Simulation summary

HSE06 run on calcium cobalt fluoride CaCoF4 in Cmmm, orthorhombic finished: calculated Eg = 5.20 eV
HSE06 run on lanthanum indium sulfide La3InS6 in Cmc21, orthorhombic finished: calculated Eg = 3.26 eV
HSE06 run on Ca4AcO(BO3)3 in Cm, monoclinic finished: calculated Eg = 5.81 eV
r2SCAN+rVV10 run on potassium lead niobium sulfide K3Pb2NbS6 in C2/m, monoclinic finished: calculated Eg = 0.96 eV